Within binary-encounter-Bethe (BEB) theory on Hartree-Fock orbitals with an ωB97M-V threshold, gaseous SnMe2(SiH3) (name: dimethyl(silyl)tin) (remark: not checked against measurements) is found to have a total electron ionization (EI) cross-section maximum of 14.9 Å² and an E(σ_max) for electron-impact ionization of 61 eV. gaseous MoOS (name: oxosulfidomolybdenum) was studied in r2SCAN-D4//ωB97X-D3(BJ) (remark: the singlet is spin-contaminated, so the true gap is probably about twice this), where its electronic energy of the singlet state with respect to the triplet state equals 0.20 eV. An O atom (bonded to 2 In and 1 Ga; 2.77 Å from the defect) at an O vacancy holding two H (charge +2; as one H on metal and a hydroxyl; the missing O was bonded to 2 In, 1 Ga and 1 Zn; nearest metals Ga at 1.7 Å, In at 2.2 Å, Zn at 2.6 Å, In at 2.7 Å and Ga at 3.7 Å) in amorphous In-Ga-Zn oxide (In:Ga:Zn = 1:3:2) was studied in DFT-r2SCAN (remark: not checked against measurements; a learned potential made the glass; without the cell's charged background, about 0.2 eV higher per unit of positive charge; with the core hole its sign may differ), where its O 1s XPS binding energy shift (initial-state approximation) referenced to the mean of all O sites in the defect-free film equals 0.11 eV and its O 1s BE shift (initial state only, same atom, defective minus pristine) equals 0.06 eV. monoclinic Hf0.5Zr0.5O2, space group P21/c, doped with calcium (6.25% of cation sites) and containing 3.12% compensating oxygen vacancies (ε_xx = ε_yy = -2% referred to the polar phase's (001) plane, this phase's own lowest-energy orientation, one SQS realization, Hf15Zr15Ca2O62) was studied in r2SCAN+rVV10, where its crystal density equals 7.841 g/cm3 and its effective polar optical phonon frequency equals 360 cm^-1. Within ωB97X-D3(BJ), the gas-phase abstraction SiH3N(CH3)2 + OH → SiH3N(CH2)(CH3) + H2O is found to have an entropy change of the reaction at 298 K and 1 bar of 17.0 J/(mol K) and a vibrational zero-point term in Δ_rH of -3.1 kJ/mol. an unsupported 6-cation-layer slab model of the brookite TiO2 (100) surface (each surface loses 1 O per 28 Å² cell and gains 2 F per O lost, hkl referred to a 9.2 × 5.4 × 5.1 Å cell) was studied in HSE06 on r2SCAN+rVV10 geometries (remark: not checked against measurements; the k-mesh can miss a band edge), where its ionisation potential averaged over the two faces equals 9.61 eV, its EA (average of both surfaces) equals 5.66 eV and its calculated E_gap (counting any surface states) equals 3.95 eV. the Mo/o-Hf0.5Zr0.5O2/Mo stack in short circuit ((001)-oriented Pca2_1 film, (110)-oriented metal) (8 cation planes thick, ordered alloy, bcc Mo strained to fit the film, abrupt single-domain model, polarization counted from cubic fluorite, polarized from bottom to top, with one O moved from the film's outermost layer into the electrode at the top interface, one per 79 Å², neutral cell, planes counted from the interface that the polarization points away from) was studied in r2SCAN+rVV10 (remark: not checked against measurements), where its layer-resolved density of states at E_F for cation layer 7 equals 0.0098 per eV per cation and its layer-resolved density of states at E_F for cation layer 8 equals 0.19 per eV per cation. Within HISS, a Si vacancy near the interface of HfO2 on Si(001) (8.5 Å into the Si from interface 1, the upper (001) face of Si against HfO2, at a site bonded to 4 Si, Fermi level at the VBM of Si, against Si) (remark: one site in one model; not checked against measurements) is found to have a ΔH_f (q = +2) of 4.24 eV, a ΔH_f (q = +1) of 4.17 eV, a ΔH_f (q = 0) of 4.79 eV and a ΔH_f (q = -2) of 7.04 eV. Within r2SCAN+rVV10, the reaction Hf(NEtMe)4 → Hf(NEtMe)3* + NEtMe* (dissociative adsorption) on bare α-quartz SiO2(0001), closed by siloxane bridges (1.44 nm² surface cell) (remark: not checked against measurements) is found to have a pre-reaction adsorption energy, negative when bound of -0.78 eV and a ΔE_rxn from the separated reactants to the product, at the most favourable site found of 2.24 eV. Within r2SCAN-D4//ωB97X-D3(BJ), the product complex of the gas-phase ligand exchange SiH2Cl2 + Al(N(CH3)2)3 → SiH2ClN(CH3)2 + Al(N(CH3)2)2Cl (singlet) (remark: not checked against measurements) is found to have an enthalpy relative to the separated reactants at 298 K of -179.6 kJ/mol. Within rev-vdW-DF2 with spin-orbit coupling, monolayer WSe2 on a polar monolayer of α-In2Se3-type Ga2Se3 (2×2 on √3×√3 cells, rotated by 30°, the polar layer strained to fit, the polar layer's dipole towards WSe2, which lies on its fourfold side) (remark: not checked against measurements) is found to have a valence band maximum relative to the vacuum above (at K in the supercell's folded zone) of -5.090 eV, a VBM weight on layer 1 from the bottom of 0.00 %, a VBM weight on layer 2 from the bottom of 100 %, an E_CBM at the supercell Γ point with the upper vacuum level set to zero of -4.081 eV, a layer 1 character of the conduction-band minimum (bottom layer = 1) of 93 % and a layer 2 character of the conduction-band minimum (bottom layer = 1) of 7 %. Within DFT (LDA), vacancy-compensated Sm-doped Pca2₁ Hf0.5Zr0.5O2, Sm on 12.5% of cation sites and vacancies on 3.12% of O sites (stress-free, Hf14Zr14Sm4O62 SQS supercell, one configuration) (remark: the polar phase is strongly distorted) is found to have a mean strain-clamped static permittivity, electronic plus ionic of 30.6, an ε_11^S (static, a = long axis) of 22.6, an ε_22(0), electronic plus ionic, at fixed strain of 29.5 and a low-frequency dielectric constant along [001], the polar axis, at constant strain of 39.6. Within DFT-r2SCAN, a nearest-neighbor F(O)–V(O) pair in zircon-type HfSiO4 (minimum-energy geometry along the jump path) (remark: a rival form or path lies close; not checked against measurements) is found to have a lowest principal value of the elastic dipole tensor for q = +1, E_F = E_VBM (positive = expansive) of -8.8 eV, a median eigenvalue of P_ij for q = +1 and E_F = E_v (positive = lattice expansion) of -3.6 eV and a largest principal value of the elastic dipole tensor in charge state +1 with the Fermi level at the VBM (positive for lattice expansion) of -0.3 eV. Within PBEsol on HSE06 geometries, Al(N) in 2H-AlN (charge +3, spin 1/2, about C1 symmetry, nucleus: Al with 4 N at 1.87 to 1.91 Å, 4.68 Å from the atom with the most spin) (remark: this charge is never the stable one; the isotropic part lacks core polarization) is found to have a ²⁷Al isotropic hyperfine coupling constant of 26.4 MHz and a ²⁷Al dipolar hyperfine coupling b (A_∥ = a_iso + 2b) of 2.02 MHz. SiH2OC(CH3)(CHC(CH3)(O)) adsorbed on Pt(111) was studied in rev-vdW-DF2 (remark: this method missed its lab check; some starts fell apart, so it may be short-lived), where its formation energy with CH4(g), H2O(g), SiH4(g) and H2(g) as reference species equals 2.50 eV. Within r2SCAN+rVV10, Ge(111), with one Cl on each top Ge atom (remark: a thin slab's edges, which may be those of its other face) is found to have a VBM energy with respect to the vacuum level of -6.13 eV and a CBM vs. vacuum of -5.42 eV. Within rev-vdW-DF2, CH3O* on Ru(0001) (remark: this method missed its lab check) is found to have a reaction energy to form it from the gases CH4, H2O and H2 of 0.34 eV. Within HISS, oxygen interstitial (O_i) in a-In-Ga-Zn-O with In:Ga:Zn = 1:4:1 (at a site where it rests at charge 0 as a peroxide ion, with O bonded to Ga at 1.85 Å, and O bonded to Ga at 1.87 Å, Ga at 2.26 Å, Fermi level at the conduction band minimum, against ½O2) (remark: a learned potential made the glass; not checked against measurements, and a related check on crystals missed; one site in one model; includes a lasting rearrangement of the glass) is found to have a charged-state formation energy (q = -2) of -2.71 eV. the gas-phase ion-pair formation e⁻ + TaF4(NHMe) → TaF3(NHMe)⁺ + F⁻ + e⁻ was studied in PBE0-D3(BJ)//ωB97X-D3(BJ) (remark: not checked against measurements), where its thermodynamic threshold energy at 0 K equals 9.37 eV. Within RPBE//rev-vdW-DF2, the acac-release step SiH3OC(CH3)(CHC(CH3)(O))* ⟶ acac* + SiH3* at the Cu(111) surface (acac: acetylacetonate) (remark: not checked against measurements; a lower, chelated state may have been missed) is found to have an energy change of the surface reaction, each species adsorbed on its own of -0.05 eV. Within r2SCAN+rVV10, GeH4 adsorbate on a clean NiSi(010) substrate, space group Pnma (No. 62, standard setting), b shortest (0.89 intact molecules per nm²) (remark: not checked against measurements; partly dissociated, with a bond stretched by over 18%; the thin slab distorts; the surface is metastable, as it has a lower form; at best metastable, as a reacted form is lower in r2SCAN+rVV10) is found to have a ΔE_ads (negative means binding) of -0.83 eV. Si(Hf) in HfSi in Pnma was studied in DFT-r2SCAN, where its relaxation volume in a 192-site supercell equals 1.2 Å^3, its distance from the point-defect atom to the closest silicon atom equals 2.33 Å, its Δr(Si), displacement of the defect atom from the site centre equals 0.60 Å and its QTAIM charge of the Si defect atom equals -0.17 e. Within RPBE//rev-vdW-DF2, a surface-bound NH2 layer on (010)-oriented ScSi with scandium–silicon termination (unit cell with c < a < b) (surface cell area 1.16 nm²) (remark: not checked against measurements) is found to have an E_form per adsorbate (mean, 0.9 nm⁻², reference states NH3(g), H2(g)) of -1.01 eV, an E_form per adsorbate (mean, 3.4 nm⁻², reference states NH3(g), H2(g)) of -1.00 eV, an E_form per adsorbate (mean, 5.2 nm⁻², reference states NH3(g), H2(g)) of -0.83 eV and an E_form per adsorbate (mean, 6.9 nm⁻², reference states NH3(g), H2(g)) of -0.73 eV. The reaction N2H4(g) + H* → N2H3* + H2(g) (exchange with a surface group; the molecule's H atom bonds to the surface group's H atom, and the rest of the molecule stays on the surface) at a surface Ga atom on otherwise unpassivated GaN(10-10) surface (1.32 nm² surface cell) was studied in HSE06-D3(BJ)//r2SCAN+rVV10 (remark: not checked against measurements; the barrier may be largely the molecule's release from another site), where its energy barrier measured from the adsorbed state equals 2.17 eV, its transition-state energy relative to the separated reactants equals 0.05 eV and its E_a,rev (from adsorbed products) equals 1.33 eV.